Compound	Case	Theory	Remark	Result
amorphous indium gallium zinc oxide with an atomic ratio of In:Ga:Zn = 2:1:2	metal atom (of those within 4 Å) whose 1s level changes most at an O vacancy (charge +2)	HSE06 on r2SCAN geometries	such values missed their lab check; a learned potential made the glass; some sites include a lasting rearrangement of the glass	absolute ⁶⁷Zn C_Q (mean of 12 sites where that metal is Zn) 29.9 MHz; min abs(C_Q) of ⁶⁷Zn over 12 sites where the atom is Zn 18.4 MHz; highest absolute value of C_Q(⁶⁷Zn) across 12 Zn-occupied sites 53.2 MHz; 1σ scatter of absolute ⁶⁷Zn C_Q values over 12 sites occupied by Zn 13.5 MHz; average of abs(C_Q) for zinc-67 over the 3 sites where it is bound to 3 O 51.4 MHz; average of abs(C_Q) for zinc-67 over the 9 sites where it is bound to 4 O 22.8 MHz
amorphous In-Ga-Zn oxide (In:Ga:Zn = 1:2:1)	nearest metal to an H on metal at interstitial H (charge -1)	LAK on r2SCAN geometries	such values missed their lab check; a learned potential made the glass; most sites include a lasting rearrangement of the glass; most sites probably have a lower form	absolute ⁶⁷Zn C_Q (mean of 12 sites where that metal is Zn) 23.3 MHz; min abs(C_Q) of ⁶⁷Zn over 12 sites where the atom is Zn 11.3 MHz; highest absolute value of C_Q(⁶⁷Zn) across 12 Zn-occupied sites 36.8 MHz; 1σ scatter of absolute ⁶⁷Zn C_Q values over 12 sites occupied by Zn 7.5 MHz; average absolute quadrupolar coupling constant C_Q of Zn-67, 9 sites bonded to 3 O and 1 H 23.9 MHz; average absolute quadrupolar coupling constant C_Q of Zn-67, 3 sites bonded to 4 O and 1 H 21.4 MHz
amorphous In-Ga-Zn oxide (In:Ga:Zn = 1:3:6)	metal atom (of those within 4 Å) whose 1s level changes most at interstitial H (charge +1)	r2SCAN	such values missed their lab check; a learned potential made the glass; some sites aren't minima in HSE06; some sites include a lasting rearrangement of the glass	absolute ⁶⁷Zn C_Q (mean of 22 sites where that metal is Zn) 29.9 MHz; min abs(C_Q) of ⁶⁷Zn over 22 sites where the atom is Zn 2.5 MHz; highest absolute value of C_Q(⁶⁷Zn) across 22 Zn-occupied sites 55.1 MHz; 1σ scatter of absolute ⁶⁷Zn C_Q values over 22 sites occupied by Zn 14.4 MHz; average of abs(C_Q) for zinc-67 over the 4 sites where it is bound to 3 O 53.9 MHz; average of abs(C_Q) for zinc-67 over the 15 sites where it is bound to 4 O 26.4 MHz